Calculated properties

SnGe2O6 [C2] by DFT (LDA) -> m$_{e}$* 0.38 mₑ
TiSiO$_{4}$ [Pmc2$_{1}$, #26] by rSCAN (remark: doubtful) -> m$_{e}$* 2.48 mₑ